Computed values

* ZrSnO4 (P2/c): a search for other structures (HSE06+D3, from learned potentials' guesses) energy of the lowest competing structure found in a search relative to this crystal 0.0 meV atom⁻¹
* Ag2CdSiSe3S (Pmn21): a search for other structures (r2SCAN, from learned potentials' guesses) energy of the lowest competing structure found in a search relative to this crystal -4 meV atom⁻¹
* SrCa2Mg (#99): a search for other structures (r2SCAN, from learned potentials' guesses) energy of the lowest competing structure found in a search relative to this crystal 1 meV atom⁻¹
* TaV2C (#63): a search for other structures (r2SCAN, from learned potentials' guesses) energy of the lowest competing structure found in a search relative to this crystal -24 meV atom⁻¹
* Cu2ZnSiTe2S2 (#5): a search for other structures (r2SCAN, from learned potentials' guesses) energy of the lowest competing structure found in a search relative to this crystal -13 meV atom⁻¹